Calculated properties

AcPd$_{3}$ in P6$_{3}$/mmc, no. 194 was studied in r2SCAN, where its volume equals 20 Å³/atom.
TaNbO$_{5}$ in I4/mmm, no. 139 was studied in r2SCAN, where its calculated Kane energy of the transition across the least direct gap equals 0.00 eV.